First-principles data

Within r2SCAN meta-GGA, ordered Ba₂Al₀.₅Ga₁.₅O₅ in No. 42 is found to have a density of 5.846 g/cc, an average nearest-neighbor distance of 2.015 angstrom, an a-axis lattice constant of 8.083 angstrom, a lattice constant b of 17.06 angstrom, a unit-cell parameter c of 7.788 angstrom and an average nearest-neighbor distance at the 7-coordinate Ba site of 2.727 angstrom.
TiSi2C3 in P3m1 (at 5 GPa) was studied in evGW0@r2SCAN, where its calculated lowest direct band-gap energy E_dir equals 1.988 eV.
HfMoS₃Te in No. 156 was studied in LDA (VWN), where its average DOS within approximately ±0.2 eV of the Fermi level equals 0.610 states/eV per atom.
As₂O₃ in No. 159 was studied in HISS, where its calculated band gap equals 4.66 eV. Experiment gives As2O3 (phase not stated) a band gap of 4.0 eV.